{"formula": "Al(N(CH3)2)2F* decomposition to Al(N(CH3)2)F* and N(CH3)2* on the Al-terminated (10-11) surface of Ni2Al3", "xc": "optB88-vdW//rev-vdW-DF2", "remark": "this method puts whole depositions too far uphill", "reaction energy for separately adsorbed reactants and products [eV]": 0.35}
{"formula": "dissociation of adsorbed CH2C(O)CHC(CH)O into adsorbed CH2C(O)CHC(C)O and H on Rh(100)", "xc": "rev-vdW-DF2", "remark": "not checked against measurements", "reaction energy for separately adsorbed reactants and products [eV]": -0.04}
{"formula": "reaction CH3C* → CH3* + C* on Al/Cu-terminated η2-CuAl(001) (axes b < c < a)", "xc": "optB88-vdW//rev-vdW-DF2", "remark": "not checked against measurements", "reaction energy for separately adsorbed reactants and products [eV]": 0.13}
{"formula": "amorphous HfO2 surface with an OH density of 6.7 nm⁻²", "case": "etch step *Hf + *OH + HCl(g) → *Hf-Cl + H2O(g) (HCl turning OH into H2O), surface unit cell of 1.19 nm²", "xc": "ωB97M-V//r²SCAN+rVV10", "remark": "not checked against measurements; one patch of a glass that a learned potential made", "ΔE (separated reactants → separated products) [eV]": 0.64, "energy of the separated products relative to the separated reactants, at the most favourable site found [eV]": -0.71, "final-state energy before desorption, relative to the separated reactants [eV]": -0.55}
{"formula": "decomposition of surface-bound HCHO to surface-bound CH2 and O on Mo(110) with 1.8 coadsorbed CH2CHCHCH2 per nm²", "case": "1.12 nm² surface supercell", "xc": "rev-vdW-DF2", "remark": "not checked against measurements; the layer has a lower arrangement that the search missed", "reaction energy for separately adsorbed reactants and products [eV]": -1.59}
{"formula": "SiCl2CH3* dissociation to SiClCH3* and Cl* on NiSi(010) with mixed Ni/Si termination (indexed with b < a < c)", "xc": "r²SCAN+rVV10//rev-vdW-DF2", "remark": "not checked against measurements", "reaction energy for separately adsorbed reactants and products [eV]": -0.75}
{"formula": "(2×1) Si(100) with one fluorine atom chemisorbed on each atom of the surface dimers", "case": "etch step (*Si)2(*SiF)SiF → the surface without it + SiF2(g) (SiF2 leaving, with its neighbour's F; biaxially strained by -2%), 1.14 nm² supercell", "xc": "rev-vdW-DF2//r²SCAN+rVV10", "remark": "r2SCAN+rVV10 missed its lab check on desorption; for the first to leave a perfect terrace", "reaction energy (products separated) [eV]": 3.74}
{"formula": "bond-breaking step that turns adsorbed CH2CCH into adsorbed CHCCH plus hydrogen adatom on Hf/N-terminated HfN(100)", "xc": "RPBE//rev-vdW-DF2", "remark": "not checked against measurements", "reaction energy for separately adsorbed reactants and products [eV]": 0.13}
{"formula": "the reaction Si2H6* → 2 SiH3* on Ir(211) precovered with 12.8 F per nm²", "case": "1.09 nm² cell", "xc": "RPBE//rev-vdW-DF2", "remark": "not checked against measurements; the layer rearranges into a higher form than its reference, and a lower one may exist; a pose with a barely broken bond is lower; an adsorbed state may be short-lived; it may split as it lands", "reaction energy for separately adsorbed reactants and products [eV]": -0.90}
{"formula": "2×1-reconstructed clean Ge(001)", "case": "reaction P (second layer) + Ge (top layer) → P (top layer) + Ge (second layer) (direct exchange between the top two layers; the two bonded atoms swap places directly, with no adatom or vacancy to help), surface cell area 2.56 nm²", "xc": "RPBE//r²SCAN+rVV10", "remark": "not checked against measurements; the reference surface relaxed to a lower form", "energy of the products relative to the reactants [eV]": -0.04, "ΔE to the best-site product found [eV]": -0.08}
{"formula": "the reaction H2* → 2 H* on Al-terminated θ-CuAl2(001) precovered with 21.9 H per nm²", "case": "1.46 nm² cell", "xc": "rev-vdW-DF2", "remark": "not checked against measurements; a stray imaginary mode, so a lower structure may lie near; the surface itself rearranges", "reaction energy for separately adsorbed reactants and products [eV]": 0.62}
{"formula": "hydroxylated rutile SnO2(110), with 4.7 terminal OH and 4.7 bridging OH per nm²", "case": "reaction O-H* + Sn(OtBu)4 → O-Sn(OtBu)3* + tBuOH (first ligand exchange), 1.29 nm² cell", "xc": "RPBE//r²SCAN+rVV10", "remark": "not checked against measurements; sensitive to the slab's thickness", "energy of the separated products relative to the separated reactants [eV]": 0.73, "best-site reaction energy including product desorption, from separated reactants to separated products (best of the sites found) [eV]": 0.58, "product-complex energy relative to the separated reactants (products adsorbed, not yet desorbed) [eV]": 1.82, "product desorption energy [eV]": -1.08}
{"formula": "Si0.5Ge0.5(100)-(2×1) with one Cl per dimer atom", "case": "etch step (*Si)2(*SiCl)GeCl + Cl(g) → (*Si)(*SiCl)GeCl2 + *Si• (Cl• breaking the Ge-Si back bond, from the Ge side), initial bond lengths at one Ge site: Ge–Cl 2.16 Å, Ge–Si 2.40, 2.41, 2.46 Å, cell area 1.22 nm²", "xc": "HSE06-D3(BJ)//r²SCAN+rVV10", "remark": "not checked against measurements; its electronic state is in doubt; one random arrangement of the alloy; without the halogen atom's spin-orbit coupling", "reaction energy from the separated reactants to the product [eV]": -1.22}
{"formula": "elementary step RuO3(OH)* → RuO3* + OH* on RuAl(110) with mixed Al/Ru termination", "xc": "rev-vdW-DF2", "remark": "this method puts whole depositions too far uphill", "reaction energy for separately adsorbed reactants and products [eV]": -0.18}
{"formula": "clean Al-adatom AlN(000-1)-(2×2) surface", "case": "reaction GaCl3(g) → GaCl2* + Cl* (dissociative adsorption; GaCl2 goes to the N rest atom and Cl to the Al adatom) at an adatom and the nearest rest atom (bare Al and bare N), surface cell area 1.00 nm²", "xc": "r²SCAN+rVV10", "remark": "not checked against measurements; other bonds change too", "reaction energy relative to the separated reactants [eV]": -4.85}
{"formula": "β-ZrF4(100) with one added ZrF4 unit", "case": "ligand transfer F* + SiCl4 → Cl* + SiFCl3, which hands Cl to the added Zr atom (originally bonded to 6 F; already with 2 Cl in place of as many F), 1.54 nm² cell", "xc": "HSE06-D3(BJ)//r²SCAN+rVV10", "remark": "not checked against measurements; the product has a lower form", "ΔE (separated reactants → separated products) [eV]": 0.35, "E_des of the gaseous product [eV]": 0.49}